Computed values

- Zn₄AgInLa₆ (I4/mmm, No. 139): r²SCAN ΔH_f -0.37 eV atom⁻¹
- ZnCo (Pm3̄m, No. 221): GGA-PBEsol (remark: without LO-TO splitting) highest Γ-point phonon frequency 276 cm-1
- Mo₂WSTe₃Se₂ (Cm, No. 8): r2SCAN+rVV10 direction-averaged hole mass m_h (harmonic mean) 1.203 m₀, maximum zone-centre phonon frequency ω_max of the modelled cell 376.0 cm-1, WMo₂SSe₅–WMo₂STe₅ mixing energy (Cm endmembers as reference) 8.474 meV per atom
- AlGaIn₂Sb₂As₂ (P1, No. 1): r2SCAN+SOC (remark: doubtful: it includes the strain energy of another functional's geometry) ΔH_f -0.34 eV atom⁻¹
- Nb2V3Fe (R-3m), +1.5% biaxial strain in the (0001) plane: r²SCAN electronic density of states near the Fermi level (within about 0.2 eV) 0.793 states/eV per atom, total energy per atom referenced to zero strain 5.029 meV per atom, average in-plane stress (tensile positive) 3.725 GPa
- zinc diphosphide (P6₃/mmc, No. 194), lattice parameters set to HgP₂ values: BEEF-vdW (remark: doubtful: it relaxed to a cell whose proportions differ from the given one's by over 8%) electronic density of states near the Fermi level (within about 0.2 eV) 0.050 states/eV per atom
- Ga₂ZnPdLa (F222, No. 22): HSE V/N 19.8 Å³ per atom
- SO3 (P21/c), +2.25% biaxial strain in the (001) plane: DD-RSH-CAM calculated VBM–CBM gap 10.88 eV